Computed values

Q: What does DFT (r2SCAN) give for GaAs (F-43m) with Sb replacing 1.56% of the As atoms (3.4×10²⁰ cm⁻³) (periodic neutral impurities, r2SCAN lattice of the undoped host, spin-orbit coupling neglected) (remark: not checked against measurements)?
A: The conduction valley offset ΔE_L from the band edge (undoped host) is 0.410 eV and the doping-induced shift of the L valley relative to the conduction band edge is -0.011 eV.

Task: estimate the TASK on r2SCAN geometries result for GaP (F-43m) at 6.25% Ge occupancy of the P site (1.5×10²¹ Ge atoms per cm³) (periodic neutral impurities, r2SCAN lattice of the undoped host, spin-orbit coupling neglected) (remark: not checked against measurements).
Answer: conduction valley offset ΔE_L from the band edge (undoped host) 0.239 eV, doping-induced shift of the L valley relative to the conduction band edge -0.016 eV, energy separation of the Γ valley from the lowest conduction band minimum in the undoped crystal 0.808 eV and conduction valley shift (E_Γ − E_c)_doped − (E_Γ − E_c)_undoped 0.037 eV